First-principles data

| formula | symmetry | case | theory | remark | result |
|---|---|---|---|---|---|
| 4H-silicon carbide | - | B_C, 4H polytype, charge 0, spin 1/2, on the quasi-cubic site of C, about C1 symmetry, nucleus: C with 4 Si at 1.87 to 1.89 Å, 3.07 Å from the atom with the most spin | r2SCAN on HSE06 geometries | - | net unpaired spin inside the atomic Voronoi polyhedron 0.026 electrons |
| silicon | - | V_Si-As_Si associate, charge 0, spin 1/2, about Cs symmetry, nucleus: Si with 4 Si at 2.36 Å, 3.82 Å from the atom with the most spin | PBEsol on HSE06 geometries | - | net unpaired spin inside the atomic Voronoi polyhedron 0.036 electrons |
| beta-silicon nitride | - | V_N-P_Si associate, charge +1, spin 1/2, on the N site with 3 Si at a mean 1.74 Å, about C1 symmetry, nucleus: Si with 3 N at 1.73 to 1.75 Å, 2.96 Å from the atom with the most spin | PBEsol on HSE06 geometries | this charge is never the stable one | net unpaired spin inside the atomic Voronoi polyhedron 0.179 electrons |
| beta-gallia | - | P_O, charge +2, spin 1/2, on the O site with 3 Ga at a mean 1.91 Å, about C1 symmetry, nucleus: P with 1 O at 1.64 Å and 2 Ga at 2.24 to 2.38 Å, part of the defect and with the most spin | hybrid DFT (HSE06) | this charge is never the stable one | net unpaired spin inside the atomic Voronoi polyhedron 0.590 electrons; s contribution to the site's PAW-sphere spin magnetisation 0.015 electrons; p-orbital spin population in the atom's PAW sphere 0.348 electrons; integrated d spin density inside the atomic PAW sphere 0.008 electrons |
| bixbyite indium sesquioxide | - | Cr_In, charge 0, spin 3/2, on the In site with 6 O at a mean 2.18 Å, about S6 symmetry, nucleus: Cr with 6 O at 2.05 Å, part of the defect and with the most spin | PBEsol on HSE06 geometries | - | net unpaired spin inside the atomic Voronoi polyhedron 2.726 electrons |
| baddeleyite-type hafnium dioxide | - | V_O-Ti_Hf associate, charge +1, spin 1/2, on the O site with 3 Hf at a mean 2.08 Å, about C1 symmetry, nucleus: Hf with 7 O at 2.04 to 2.24 Å, 3.43 Å from the atom with the most spin | r2SCAN on HSE06 geometries | - | net unpaired spin inside the atomic Voronoi polyhedron 0.002 electrons |
| low quartz (silicon dioxide) | - | O_i-P_Si associate, charge 0, spin 1/2, about C2 symmetry, nucleus: Si with 4 O at 1.61 to 1.62 Å, 3.26 Å from the atom with the most spin, mean of 2 alike | r2SCAN on HSE06 geometries | - | net unpaired spin inside the atomic Voronoi polyhedron 0.000 electrons |
| zinc-blende GaAs | F-43m | N on As's site next to a vacancy of As, charge 0, spin 1/2, about C1 symmetry, nucleus: As with 4 Ga at 2.44 to 2.56 Å, 2.56 Å from the atom with the most spin | DD-PBE0 on HSE06 geometries | this charge is never the stable one | net unpaired spin inside the atomic Voronoi polyhedron 0.073 electrons |
| sinoite (disilicon dinitride oxide) | - | V_N-B_Si associate, charge -1, spin 1/2, about C1 symmetry, nucleus: Si with 1 O at 1.68 Å, 2 N at 1.81 to 1.83 Å and 1 Si at 2.48 Å, 2.92 Å from the atom with the most spin | r2SCAN on HSE06 geometries | this charge is never the stable one | net unpaired spin inside the atomic Voronoi polyhedron 0.233 electrons |
| zinc-blende Si0.5Ge0.5 | - | V_Si-V_Ge associate, an ordered alloy, charge -3, spin 1/2, about C1 symmetry, nucleus: Ge with 3 Si at 2.42 to 2.45 Å, 3.41 Å from the atom with the most spin | DD-PBE0 on HSE06 geometries | sensitive to the k-mesh | net unpaired spin inside the atomic Voronoi polyhedron 0.123 electrons |
| HfZrO4 | Pc | vacancy of Hf, polar orthorhombic phase, Hf and Zr in alternate (001) planes, charge -3, spin 1/2, about C1 symmetry, nucleus: Hf with 7 O at 2.02 to 2.24 Å, 2.11 Å from the atom with the most spin | PBEsol on HSE06 geometries | this charge is never the stable one | net unpaired spin inside the atomic Voronoi polyhedron -0.009 electrons |
| gallium(III) nitride | - | Cu_Ga, charge 0, spin 1, about Cs symmetry, nucleus: Cu with 4 N at 1.96 to 1.99 Å, part of the defect and with the most spin | DD-PBE0 on HSE06 geometries | - | net unpaired spin inside the atomic Voronoi polyhedron 0.806 electrons |